When Cl at the Σ11 (332)[1-10] symmetric tilt grain boundary in fcc Cu (one solute atom per 1.20 nm²) is calculated with r2SCAN meta-GGA (remark: only its sign was checked against measurements), the Rice-Wang ΔW_sep per solute, no solute migration to a better surface site after cleavage (< 0 embrittling) is -2.06 eV and the ΔW_sep (solute at its as-cleaved surface site) is -0.28 J m⁻².